Computed values

rutile SnO2 in P42/mnm, vacancy of Sn, charge -3, spin 1/2, about C1 symmetry, nucleus: Sn with 6 O at 1.93 to 2.12 Å, 2.1 Å from the atom with the most spin by PBEsol on HSE06 geometries (remark: the isotropic part lacks core polarization) → isotropic component of the tin-119 hyperfine tensor 212 MHz, axial hyperfine parameter b(¹¹⁹Sn) in A∥ = a + 2b 4.55 MHz